Simulation summary

amorphous HfO₂ with 6.7 OH per 100 Å² of surface, inhibitor layer of dichlorodimethylsilane (bound by SiMe2Cl2 + H* → SiC2H6Cl* + HCl), surface cell area 1.19 nm² by HSE06-D3(BJ)//r2SCAN+rVV10 (remark: r2SCAN+rVV10 missed its lab check on layers' densities and losses; one patch of a glass that a learned potential made) => saturation density of molecules, until sites are exhausted or further molecules bind over 1.1 eV more weakly than the first 3.3 molecules per nm²